Computed values

TaI2Br2 in No. 71, (010) facet; r2SCAN+rVV10; specific surface energy 0.16 J/m²
VO2 in C2; r2SCAN+U; site magnetic moment (max.) 0.84 μ_B; saturation magnetization 0.34 T; energy change from FM to the most stable non-FM ordering 3 meV per magnetic atom
RbAg3In2 in Cmcm; r2SCAN meta-GGA; net magnetic moment μ 0.00 μ_B/atom
Tb3Co2Ge4 in No. 12; r2SCAN meta-GGA; incompressibility 98 GPa
Sr6HfO8 in No. 225; r2SCAN meta-GGA; net magnetic moment μ 0.00 μ_B/atom
ordered Mg0.4Cd0.2Zn0.4Te in No. 119; DD-RSH-CAM with spin-orbit coupling; calculated bandgap energy 2.59 eV
Fe2Be in No. 140, (312) facet; r2SCAN meta-GGA; vacuum work function 4.49 eV
Sc2MgSi2 in P4/mbm, (110) surface; r2SCAN meta-GGA; vacuum work function 3.48 eV
Dy2Cr2C3 in No. 12; r2SCAN meta-GGA; incompressibility 157 GPa
CsTlCaO3 in No. 63; r2SCAN0; E_form -1.74 eV atom⁻¹
Fe3NiAs4 in No. 6; r2SCAN, harmonic; r²SCAN maximum phonon frequency ω_max 303 cm⁻¹; lowest r2SCAN phonon frequency at zone-boundary points q = G/2 (negative if imaginary) 78 cm⁻¹; first phonon band gap edge ratio from r2SCAN (upper/lower, 1 when there is no gap) 1; volumetric heat capacity at 298 K in the harmonic approximation (r2SCAN) 2.738 MJ/(m³·K)
MgAl2SiN4 in No. 31, temperature: 300; r2SCAN+rVV10; max. principal κ_L (300 K, BTE, r2SCAN) 109.76 W m⁻¹ K⁻¹; direction-averaged phonon thermal conductivity of the isotopically pure crystal at 300 K from the Boltzmann transport equation with r2SCAN 110.38 W m⁻¹ K⁻¹; four-phonon scattering fraction for heat-carrying modes at 300 K from the Boltzmann transport equation with r2SCAN 2.0 %; thermal-conductivity-weighted median phonon mean free path at 300 K from r2SCAN BTE calculations 270.2 nm; κ_ph,a (300 K, r2SCAN BTE) 105.41 W m⁻¹ K⁻¹; κ_L along b at 300 K (r2SCAN, phonon BTE) 101.59 W m⁻¹ K⁻¹
zincblende beryllium selenide in No. 216; r2SCAN meta-GGA; net magnetic moment μ 0.00 μ_B/atom
PdSbAs in No. 198, (100) facet; r2SCAN meta-GGA; vacuum work function 4.75 eV
CaSb3O7 in No. 14, no spin; r2SCAN meta-GGA; E_form -1.69 eV atom⁻¹
Mg2RuSn in No. 194; r2SCAN meta-GGA; volumetric mass density 5.78 g/cc; energy relative to competing phases 28 meV/atom; atomisation energy per atom 3.41 eV atom⁻¹; N(E_F) 0.54 per eV per atom